Crystal & Symmetry & System & Functional & Nearest-neighbour Li–Se distance, charge state +1 [Å] & off-center displacement of Li (charge state +1) [Å] \\
\hline
MgZnSe2 & P-4m2 & Li on Mg's site, an ordered alloy & DD-RSH-CAM & 2.35 & 0.43 \\